Calculated properties

When the etch step (*N)SiF3 + HF(g) + HF(g) → *NH + HF(g) + SiF4(g) (HF breaking the last Si-N back bond, with a second HF as the proton's relay; once the site has reacted with 2 HF; the site also has a dative bond to *NH2) on amorphous Si3N4 with 4.3 NH2 and 4.3 NH per nm² (at the Si that starts bonded to F at 1.61, F at 1.61, F at 1.63, N at 1.73 and N at 2.15 Å, whose 1.73 Å bond breaks, 1.16 nm² cell) is calculated with r2SCAN+rVV10 (remark: its edge-sharing tetrahedra may be unusually reactive; one patch of a glass that a learned potential made; one site of one small amorphous model; the surface is metastable, as it has a lower form), the vibrational zero-point energy of the separated products relative to that of the separated reactants is 0.06 eV. We ran r2SCAN+rVV10 on the reaction O-H* + O-TiCl3* → (O)2TiCl2* + HCl (later ligand exchange; following O-H* + TiCl4 → O-TiCl3* + HCl; the grafted Ti is bonded to one O and two OH of the surface) on hydroxylated hexagonal La2O3(0001), with 10.0 OH per nm² (1.20 nm² cell) and found that its ΔE$_{ZPE}$ of the reaction, with the products at infinite separation is -0.16 eV. We ran r2SCAN+rVV10 on the etch step ClF3(g) → ClF (near the surface, with no covalent bond to it) + 2 F (each on 1 Si) (ClF3 breaking its Cl-F bond) on bare 4H-SiC (11-20) slab (1.07 nm² cell) (remark: its electronic state is in doubt) and found that its zero-point energy correction to the reaction energy, from separated reactants to product is 0.02 eV. We ran r2SCAN+rVV10 on the etch step (*Si)2(*SiH)CH + H2O2(g) → (*Si)(*SiH)CH(OH) + *Si(OH) (H2O2 breaking the C-Si back bond; C in place of the reacting Si atom) on hydrogen-passivated Si(100)-2×1 surface with one hydrogen atom on each dimer atom (1.18 nm² cell) and found that its ZPE correction to the reaction energy (separated reactants → product) is 0.11 eV. When the etch step *HfF2 + HF(g) → *HfF2-F + H (on 1 O), where F is shared with Hf (HF splitting its H-F bond; once the site has reacted with 2 HF) on pristine monoclinic HfO$_{2}$(001) (1.06 nm² cell) is calculated with r2SCAN+rVV10 (remark: the product is barely a minimum; the surface is metastable, as it has a lower form), the zero-point energy correction to the reaction energy, from separated reactants to product is 0.10 eV. When the reaction Al-O + HCl → Al-Cl + H-O of one molecule with one Al-O bond in amorphous Zr2Al2O7 (at one 1.83 Å bond picked as typical, with the attacked Al bonded to 4 O, and the leaving O to 3 Al and 1 Zr at angles of 92°, 101° and 110° to the bond) is calculated with r2SCAN+rVV10 (remark: a learned potential made the glass; other bonds change too; the molecule falls apart with no barrier; the attacked bond doesn't fully break; includes a lasting rearrangement of the glass), the ZPE-corrected minus uncorrected reaction energy (both measured from the free gas and the empty glass) is 0.18 eV. When the reaction O-Zr(NEtMe)3* + OH → O-Zr(NEtMe)2(OH)* + NEtMe (ligand's substitution by a radical; following O-H* + Zr(NEtMe)4 → O-Zr(NEtMe)3* + HNEtMe; the grafted Zr is bonded to one O and one OH of the surface) on hydroxylated α-cristobalite SiO$_{2}$(101) with 4.9 single silanols per nm² (1.63 nm² cell) is calculated with r2SCAN+rVV10, the zero-point vibrational contribution to the energy of reaction, from isolated reactants to isolated products is 0.00 eV. We ran r2SCAN+rVV10 on the ligand transfer F* + AlCl(CH3)2 → Cl* + AlF(CH3)2, which hands Cl to the added Zn atom (originally bonded to 5 F) on ZnF$_{2}$(110) with an extra ZnF$_{2}$ formula unit (1.65 nm² cell) (remark: the product has a lower form) and found that its difference in zero-point vibrational energy between the separated products and the separated reactants is -0.02 eV. We ran r2SCAN+rVV10 on the ligand transfer F* + SiBr4 → Br* + SiFBr3, which hands Br to a top Zr atom (originally bonded to 6 F) on β-ZrF4(100) (1.54 nm² cell) (remark: the product has a lower form) and found that its difference in zero-point vibrational energy between the separated products and the separated reactants is 0.02 eV. When the ligand transfer F* + HBr → Br* + HF, which hands Br to a top Sc atom (originally bonded to 5 F) on ScF$_{3}$(100) at its fivefold site (1.62 nm² cell) is calculated with r2SCAN+rVV10, the difference in zero-point vibrational energy between the separated products and the separated reactants is 0.06 eV. We ran r2SCAN+rVV10 on the reaction C(CH3)3* → H* + CH2C(CH3)2(g) (β-hydride elimination; the group's β H atom goes to the Al atom that bore the alkyl) at two bonded surface atoms (Al-C(CH3)3 and bare As) on AlAs (110) surface, otherwise clean (1.36 nm² cell) and found that its ΔE$_{ZPE}$ of the reaction, with the products at infinite separation is -0.17 eV. We ran r2SCAN+rVV10 on the reaction O-AlMe(OiPr)* + O → O-AlMe(OCMe2)* + OH (hydrogen abstraction by a radical; following O-H* + AlMe2(OiPr) → O-AlMe(OiPr)* + CH4; the grafted Al is bonded to one O and one OH of the surface) on α-Al$_{2}$O$_{3}$(0001) hydroxylated to 15.3 bridging OH/nm² (1.37 nm² cell) (remark: other bonds change too) and found that its vibrational zero-point energy of the separated products relative to the separated reactants is -0.14 eV.